## Cu2GeSe3 (copper germanium selenide) (No. 157)
HSE results
remark: doubtful: it includes the strain energy of another functional's geometry
relative energy vs. the Imm2 polymorph: 105.9 meV per atom